First-principles data

zeta-Ti₄N₃ by r²SCAN -> n(Ti 3d) per atom summed over filled states 2.6, centre of gravity of the occupied Ti 3d states with respect to the Fermi energy -2.94 eV, n(N 2p) per atom summed over filled states 4.2, centre of gravity of the occupied N 2p states with respect to the Fermi energy -5.45 eV
rhombohedral TlBaSeBr [R3̄m] by HSE06 -> theoretical energy gap 2.53 eV